{"compound": "monoclinic NaMn3O6", "space_group": "No. 12", "method": "HSE06", "largest spin moment on one atom [μB]": 3.005}
{"compound": "1T-silicon ditelluride", "space_group": "No. 164", "system": "Mn on the Si site, 1 in 9", "method": "HSE03", "largest spin moment on one atom [μB]": 3.791}
{"compound": "monoclinic VTaO4(010) surface", "space_group": "No. 14", "system": "7.0 Å film", "method": "r²SCAN", "largest spin moment on one atom [μB]": 1.670}
{"compound": "LuH3", "space_group": "P-3c1", "system": "neutral H vacancy (next to 6 H and 3 Lu), 24-atom cell", "method": "GGA-PBEsol", "largest spin moment on one atom [μB]": 0.053}
{"compound": "monoclinic CaVAs2O8(100) surface", "space_group": "No. 12", "system": "4.0 Å film", "method": "GGA-PBEsol", "largest spin moment on one atom [μB]": 0.107}
{"compound": "monoclinic TiAl2Cl8", "space_group": "No. 15", "method": "LDA", "largest spin moment on one atom [μB]": 1.394}
{"compound": "hexagonal CsCoF3(11-20) surface", "space_group": "No. 194", "system": "12.5 Å film", "method": "HSE06", "largest spin moment on one atom [μB]": 2.724}
{"compound": "juangodoyite Na2CuC2O6", "system": "Mg on the Na site, 1 in 8", "method": "GGA-PBEsol", "largest spin moment on one atom [μB]": 0.527}
{"compound": "rhombohedral Ti3CoS6", "space_group": "No. 148", "system": "neutral Ti vacancy (site 1 of 2), 30-atom cell", "method": "r²SCAN", "largest spin moment on one atom [μB]": 1.727}
{"compound": "tetragonal Ra2YOsO6", "space_group": "No. 139", "method": "r²SCAN+rVV10", "remark": "not the ground state", "largest spin moment on one atom [μB]": 1.602}
{"compound": "rhombohedral Tl2Cr2PbO8", "space_group": "No. 166", "system": "neutral O vacancy (site 1 of 2), 26-atom cell", "method": "r²SCAN", "remark": "doubtful", "largest spin moment on one atom [μB]": 1.586}
{"compound": "Ru7Rh5", "space_group": "P3m1", "system": "Fe substituting for Rh (site 4 of 5), 6.67% Fe", "method": "HISS", "largest spin moment on one atom [μB]": 3.748}
{"compound": "hexagonal Ti2Cu3Si(10-10) surface", "space_group": "No. 194", "system": "4.2 Å film", "method": "r²SCAN", "remark": "doubtful: the result may have an error that comes from the set-up or the analysis", "largest spin moment on one atom [μB]": 1.259}
{"compound": "trigonal La3Y2LuO9", "space_group": "No. 156", "system": "N on the O site (next to 2 La, 1 Lu and 1 Y), 11.1% N", "method": "TASK", "remark": "doubtful: differences from other cells or methods may come from unequal k-meshes, smearings or other settings", "largest spin moment on one atom [μB]": 0.599}
{"compound": "edgarite (Nb3FeS6)", "method": "HISS", "largest spin moment on one atom [μB]": 1.894, "measured": "ordered moment 3.8 μB (for Fe, 4.2 K)"}
{"compound": "cubic K2MnH6", "space_group": "No. 225", "method": "r²SCAN+rVV10", "largest spin moment on one atom [μB]": 2.569}